compound; symmetry; functional; calculated band gap [eV]
Na3LuSnO5; C2/m; HSE06; 4.39
PbCdSe2; R-3m; r2SCAN+rVV10; 0.67